First-principles data

[DD-r2SCANH] ZnAl2Se4 (I-42m, No. 121): computed smallest direct gap = 3.552 eV; vs experiment: ZnAl2Se4 (I-4): band gap 3.5 eV (single crystal, 298 K)